First-principles data

GGA-PBEsol predicts that the [-111]-oriented step edge on the (211) face of Mo [Im-3m] (unreconstructed, one layer high, from the vicinal (312) surface with terraces 6.6 Å wide) has a relaxation-induced lowering of the step energy E_step per repeat unit along the edge of -66 meV, a total coordination deficit per step period relative to the terraces (r_cut = 3.25 Å) of 0.0, a step-edge repeat length of 2.71 Å and a h_step of 1.28 Å.
GGA-PBEsol predicts that the densely packed, square-faceted A step on the (111) facet of NiSi2 (fluorite structure, unreconstructed, terrace ending in a whole Si-Ni-Si layer, one layer high, from the vicinal (223) surface with terraces 15.4 Å wide, second lowest-energy edge termination in PBEsol at midway chemical potentials, whose least coordinated atom is Si with 5 neighbours, with 1 more Si atom per period than the crystal and its terraces would have) has a relaxation-induced lowering of the step energy E_step per repeat unit along the edge of 144 meV, a total coordination deficit per step period relative to the terraces (r_cut = 2.80 Å) of 2.67, a step-edge repeat length of 3.81 Å and a h_step of 3.11 Å.
GGA-PBEsol gives the open [11-2] step on the (111) surface of Rh [Fm-3m] (unreconstructed, one layer high, from the vicinal (132) surface with terraces 5.3 Å wide) a relaxation-induced lowering of the step energy E_step per repeat unit along the edge of 136 meV, a total coordination deficit per step period relative to the terraces (r_cut = 3.20 Å) of 4, a step-edge repeat length of 4.62 Å and a h_step of 2.18 Å.
GGA-PBEsol gives the densely packed, square-faceted A step on the (111) facet of Cu [Fm-3m] (unreconstructed, one layer high, from the vicinal (335) surface with terraces 8.0 Å wide) a relaxation-induced lowering of the step energy E_step per repeat unit along the edge of 44 meV, a total coordination deficit per step period relative to the terraces (r_cut = 3.03 Å) of 2, a step-edge repeat length of 2.52 Å and a h_step of 2.06 Å.
GGA-PBEsol gives the [1-10]-oriented step edge on the (110) face of WSi2 (C11b structure, unreconstructed, one layer high, from the vicinal (3 3 -2) surface with terraces 11.7 Å wide, second lowest-energy edge termination in PBEsol at midway chemical potentials, whose least coordinated atom is Si with 5 neighbours, stoichiometric) a relaxation-induced lowering of the step energy E_step per repeat unit along the edge of 324 meV, a total coordination deficit per step period relative to the terraces (r_cut = 3.13 Å) of 4, a step-edge repeat length of 4.53 Å and a h_step of 2.27 Å.
GGA-PBEsol predicts that a surface step running in the [010] direction on the (100) facet with aluminum termination of NiAl [Pm-3m] (unreconstructed, one layer high, from the vicinal (501) surface with terraces 14.3 Å wide, second lowest-energy edge termination in PBEsol at midway chemical potentials, whose least coordinated atom is Al with 6 neighbours, with 0.5 more Al atoms per period than the crystal and its terraces would have) (remark: may include a rearrangement that the flat terrace's cell can't make) has a relaxation-induced lowering of the step energy E_step per repeat unit along the edge of 169 meV.
GGA-PBEsol predicts that the densely packed, square-faceted A step on the (111) facet of Ir [Fm-3m] (unreconstructed, one layer high, from the vicinal (335) surface with terraces 8.6 Å wide) has a relaxation-induced lowering of the step energy E_step per repeat unit along the edge of 149 meV, a total coordination deficit per step period relative to the terraces (r_cut = 3.25 Å) of 2, a step-edge repeat length of 2.71 Å and a h_step of 2.21 Å.
GGA-PBEsol predicts that the [1-11]-oriented step edge on the (110) face of RuAl [Pm-3m] (unreconstructed, one layer high, from the vicinal (6 5 -1) surface with terraces 13.4 Å wide) has a relaxation-induced lowering of the step energy E_step per repeat unit along the edge of 196 meV, a total coordination deficit per step period relative to the terraces (r_cut = 3.09 Å) of 4, a step-edge repeat length of 5.16 Å and a h_step of 2.11 Å.
GGA-PBEsol gives the open [11-2] step on the (111) surface of CoSi2 (fluorite structure, unreconstructed, terrace ending in a whole Si-Co-Si layer, one layer high, from the vicinal (153) surface with terraces 5.6 Å wide, third lowest-energy edge termination in PBEsol at midway chemical potentials, whose least coordinated atom is Co with 4 neighbours, with 1 fewer Si atom per period than the crystal and its terraces would have) a relaxation-induced lowering of the step energy E_step per repeat unit along the edge of 135 meV, a total coordination deficit per step period relative to the terraces (r_cut = 2.76 Å) of 4, a step-edge repeat length of 6.51 Å and a h_step of 3.07 Å.